Computed values

the gas-phase reaction BMe2(OEt) → BMe2 + OEt was studied in PBE0-D3(BJ), where its d_reactant(B-O), leaving ligand equals 1.361 Å, its summed Wiberg-Mayer bond order to the departing ligand equals 1.20, its inverse compliance constant of the breaking bond equals 618 N/m, its QTAIM charge of the leaving ligand in the reactant equals -0.79 e and its ΔE_elec for dissociation into unrelaxed fragments equals 582 kJ mol⁻¹.